Calculated properties

When S substituting for O (site 2 of 2) in Ag3Cd2BiO6 (C2/m) (1 in 18) is calculated with PBEsol (remark: doubtful: the average over energy may be far from the value at the Fermi level itself, and can even change the other way), the DOS within ~0.4 eV of E_F is 0.260 states/eV per atom.

We ran LDA on the (100) surface plane of NiAl2 (I4/mmm, tetragonal) (film 10.0 angstroms in thickness) (remark: doubtful: it includes the strain energy of another functional's geometry) and found that its specific surface energy is 1.75 J/m^2.

We ran SevenNet-l3i5 (machine-learned potential) on the (110) surface plane of Sc3Pd2Cu (P4/mmm, tetragonal) (film 4.6 angstroms in thickness) and found that its specific surface energy is 0.81 J/m^2.

We ran PBEsol on Pb6S5 (C2/m, monoclinic) and found that its minimum distance between any two atoms is 2.905 Å.

When a neutral astatine vacancy (V_{At}) in a sheet of LaOAt (calculated in a cell of 24 atoms) is calculated with optPBE-vdW (remark: doubtful), the electron affinity χ is 3.29 eV.

We ran HSEsol on Rb4IBr3F4 (Amm2, orthorhombic) and found that its calculated energy band gap is 3.20 eV.

We ran EV93 on the (010) surface of alpha-RuP4 (P21/c) (4.7 Å film) and found that its ionisation energy is 4.97 eV.

When BeGeAs2 (I-42d) is calculated with r2SCAN, the calculated energy band gap is 0.92 eV.

We ran r²SCAN+D3(BJ) on ordered HfNbSe0.5S1.5Te2 (P1, triclinic) and found that its E_f is -1.07 eV atom⁻¹.

When a neutral molybdenum vacancy (Vac_{Mo}) (6-fold site) in ordered MoVS3.5Te0.5 (P3m1, trigonal) (36-atom supercell, elemental reference states) is calculated with r2SCAN (remark: doubtful: it includes the strain energy of another functional's geometry), the formation energy E_f is 6.40 eV.

We ran r²SCAN+rVV10 on Co substituting for Fe in YFeIrSi2 (I-4m2) (1 in 5) and found that its DOS within ~0.4 eV of E_F is 0.425 states/eV per atom.

When Zn2Sn2As3Sb (P1) is calculated with r2SCAN, the cell length a is 5.982 Å, the b is 5.985 Å, the lattice parameter c is 7.324 Å, the mass density is 5.539 g/cm³, the average nearest-neighbor distance is 2.529 Å and the average bond length from As to its 4 closest atoms is 2.558 Å.